Calculations on Na₂BeSiSe₄ (I-4) with PET-OMat-S (machine-learned potential) (remark: doubtful: the cell is unstable against strain in DFT) yield a Voigt–Reuss–Hill shear modulus of 11.78 GPa, an aggregate Young's modulus Y (VRH) of 31.62 GPa, a C11 of 69.97 GPa, a C12 of 22.78 GPa, a C13 of 27.18 GPa and a C33 of 31.13 GPa.
With PET-OMat-S+D3(BJ) (machine-learned potential), we obtain for ordered In₀.₆₂₅Ga₀.₃₇₅Se₀.₆₂₅S₀.₃₇₅ (P3m1) a heat of formation of -0.53 eV per atom.
With HSE06+D3(BJ), we obtain for Sc_Hf in ordered Hf₀.₅Ti₀.₅Se₂ (P-3m1) (substituted fraction x = 1/6) a calculated E_LUMO − E_HOMO of 0.000 eV.
Calculations on PtTiZrHfS₈ (P2/m) with r2SCAN+rVV10 yield a V/N of 20.9 Å^3/atom.
With GGA-PBEsol, we obtain for Co₄LaCaAs₄ (P4/mmm) a shear sound speed (polycrystalline) of 2.620 km s⁻¹ and an elastic-constant Debye temperature TD of 344.1 K.
Calculations on Ti_Sr[0] in ordered SrZr₀.₅Ti₀.₅O₃ (C2/m) (30-atom simulation cell) with TM yield a total magnetization of the cell of 2.003 μB and a maximum spin magnetic moment on a single atom of 0.879 μB.
With r²SCAN, we obtain for the GaCo₃Mg₂ (10-10) surface (P6₃/mmc) (12.6 Å thick film) (remark: doubtful: it includes the strain energy of another functional's geometry) a surface energy σ of 1.76 J/m².
Calculations on ordered CuAl₀.₅In₀.₂₅Ga₀.₂₅O₂ (C2/m) with r²SCAN yield a CBM effective mass of 0.57 m₀.
Calculations on Sn₂Mg₅SrO (Cm) with GGA-PBEsol yield a nearest-neighbor distance averaged over Sr atoms of 2.561 Å and a nearest-neighbor distance averaged over Mg atoms of 2.165 Å.
Calculations on a (101) thin film of AlRh₅ (approximately 11 Å thick, {331} in cubic notation, with cobalt replacing the outermost rhodium) with HSE (remark: doubtful) yield a work function φ of 4.27 eV.
With HSE, we obtain for Li substituting for Ga (8-fold site) in CaRhGa3 (I4mm) (1 in 15) a DOS within ~0.4 eV of EF of 0.413 states/eV per atom.
With GGA-PBEsol, we obtain for Pt₃Al₃Ti₂ (Pmmn) an incompressibility of 167 GPa.
With GGA-PBEsol, we obtain for SrLaAu3 (Cmcm) an elastic-constant Debye temperature TD of 159.1 K.
With r²SCAN, we obtain for Pb₂CGe (R3m) a V/N of 25.2 Å^3/atom.
Calculations on InK₄Br₅ (I4/m) with GGA-PBEsol yield a C13 of 5.45 GPa, a C33 of 38.91 GPa, a C44 of 4.33 GPa, a Hill-averaged Poisson ratio of 0.299, a longitudinal sound velocity vl (polycrystalline) of 2.899 km s⁻¹ and a shear sound speed (polycrystalline) of 1.553 km s⁻¹.
With LDA, we obtain for Pt_Pd in Cu₃AuPd₂ (P4/mmm) (substituted fraction x = 1/8) a DOS within ~0.4 eV of EF of 0.396 states/eV per atom.
Calculations on a sheet of AuCoF6 with LDA+U yield an EA of 7.57 eV.
Calculations on the (10-11) surface of Pd7Ag6 (R-3m) (8.8 Å film) with r²SCAN yield a mean nearest-neighbour distance of 2.686 Å, a distance between the top and bottom atomic planes of the slab of 8.114 Å and a shortest nearest-neighbor distance of 2.586 Å.
Calculations on V_S[0] (site 6 of 6) in ordered Cd₀.₁₂₅Zn₀.₈₇₅S₀.₇₅Te₀.₂₅ (P3m1) (48-atom simulation cell) with HSE yield an average outward relaxation of the first-neighbor shell around the defect of -0.214 Å and a maximum atomic displacement in the host lattice of 0.757 Å.
Calculations on a neutral H interstitial in Nb4VN5 (P-6m2) (40-atom cell, from the pure elements) with vdW-DF2 (remark: doubtful: it includes the strain energy of another functional's geometry) yield a ΔEf of 1.17 eV.
With r²SCAN, we obtain for the (100) surface of AgSn (I4/m) (10.6 Å film) a work function φ of 4.28 eV.
With GGA-PBEsol, we obtain for BiSrNa (P-62m) (remark: doubtful: the gap is so narrow that the bands may be inverted) a CBM effective mass of 0.04 m₀.
With PET-OMat-S (machine-learned potential), we obtain for a neutral Cu interstitial in Ge3BiGaTe6 (Cm) (33-atom cell, from the pure elements) (remark: doubtful: it includes the strain energy of another functional's geometry) a ΔEf of 0.38 eV.
With GGA-PBEsol, we obtain for the Zn₂Ni₃Mn (10-10) surface (P-3m1) (10.4 Å thick film) a work function φ of 4.39 eV.
Calculations on the (101) surface of CoAuSn4 (P4/mmm) (3.7 Å film) with r2SCAN+rVV10 (remark: doubtful) yield a DOS within ~0.2 eV of EF of 0.793 states/eV per atom.
Calculations on In₃Zr₅ (Fmmm) with r2SCAN+rVV10 yield a DOS within ~0.2 eV of EF of 0.973 states/eV per atom.
Calculations on Ti_Cu[0] (site 2 of 2) in Al₆Cu₆Ti (C2/m) (26-atom simulation cell) with r²SCAN yield a DOS within ~0.4 eV of EF of 0.380 states/eV per atom.
With LDA, we obtain for the TiNaCs₂Br₆ (1 1 0) surface (Fm-3m) (7.7 Å thick film) a DOS within ~0.2 eV of EF of 0.732 states/eV per atom, a degree of spin polarisation around EF of 100 % and a maximum spin magnetic moment on a single atom of 0.985 μB.
With r²SCAN, we obtain for P_C (site 1 of 7) in Mo₃W₂Nb₂C₇ (P3m1) (dopant: P, 4.76%) a lattice constant a of 2.965 Å, a c-axis length of 20.03 Å, an average distance from the dopant site to its 6 nearest neighbors of 2.337 Å and a relative change in mean atomic volume of 1.853 %.
With HSE, we obtain for Zr2O (Pnnm) a calculated bandgap energy of 0.00 eV.
With HSE, we obtain for Zr_Sb (6-fold site) in Sb₄Te₃ (R-3m) (substituted fraction x = 1/16) a calculated E_LUMO − E_HOMO of 0.000 eV.
With r²SCAN, we obtain for In_Sn in SnAg₂BaSe₃Te (P1) (substituted fraction x = 1/4) a lattice constant a of 6.724 Å, a b of 6.702 Å, a c-axis length of 6.862 Å, an average distance from the dopant site to its 4 nearest neighbors of 2.640 Å and a relative change in mean atomic volume of -1.675 %.